[Boltzmann equation in r2SCAN+U, with V's mass set to 146] tetragonal Ga2VO4 (No. 91), temperature: 300, mass of: V, mass: 146.0 (remark: without scattering by spins): lattice thermal conductivity along the b axis at 300 K (BTE, r2SCAN+U) with the atomic mass of one element modified = 26.85 W/m·K, c-axis lattice thermal conductivity at 300 K from the Boltzmann transport equation in r2SCAN+U with the atomic mass of one element modified = 27.22 W/m·K
[r2SCAN meta-GGA] monoclinic Cu4MnTe4 (No. 12), wavelength: 633, thickness: 10: spectrally averaged (400–700 nm) volume-normalised absorption of a small nanosphere in water = 14.6 μm² per μm³, spectrally averaged (700–1350 nm) volume-normalised absorption of a small nanosphere in water = 13.7 μm² per μm³, imaginary part of the interband dielectric function averaged over 800–2500 nm = 12.2
[r2SCAN meta-GGA] Sc3NbO (Pm-3m): atomic volume = 17.4 Å3/atom
[r2SCAN, for the best-conducting or the mean polarisation] hexagonal SmTaN2 (No. 194): ħω at interband Im ε = 1 (best-conducting or mean polarization) = 0.75 eV
[r2SCAN meta-GGA] tetragonal ZnGa2GeN4 (No. 121): calculated Kane energy E_P of the lowest direct interband transition = 3.42 eV
[r2SCAN meta-GGA] Sc2TeS2 (Immm), (011) surface: E_vac − E_VBM = 5.77 eV
[r2SCAN+U] HfMoO4 (I41/amd): formation energy per atom = -2.93 eV atom⁻¹
[r2SCAN+rVV10] monoclinic Na3TiSe3 (No. 12): calculated min. direct gap = 0.82 eV